DFT results

When BaSr2Tl3S3Cl3 in #8 is calculated with optPBE-vdW, the direction-averaged hole mass mh (harmonic mean) is 1.047 m₀ and the excess enthalpy over a mechanical mixture of R3m SrTlSCl and R3m BaTlSCl is -0.069 meV per atom.
When CdZn8 in #139 is calculated with DFT (r2SCAN), the calculated density is 7.705 g/cm^3, the mean NN distance is 2.683 Å, the lattice parameter along the a axis is 8.345 Å, the c-axis length is 3.933 Å and the mean bond length between the Cd site and its 12 nearest neighbours is 2.843 Å.